Calculated properties

1. Zn2PdRe2TeO14 (space group P-31c): r²SCAN+rVV10 mass per unit volume 6.10 g/cc, formation energy ΔEcp relative to the most competing phases 3 meV/atom, cohesion energy 4.74 eV per atom
2. Zn2SiO5 (space group Imm2): r2SCAN V/N 13.6 Å³/atom
3. monoclinic LiCa5V3O9 (space group C2/m, monoclinic): HSE06 mass per unit volume 3.92 g/cc, formation energy ΔEcp relative to the most competing phases 65 meV/atom
4. orthorhombic ordered Ba0.75Ca0.25O (space group Amm2, orthorhombic): r2SCAN mass per unit volume 5.34 g/cc, formation energy ΔEcp relative to the most competing phases 103 meV/atom, cohesion energy 5.22 eV per atom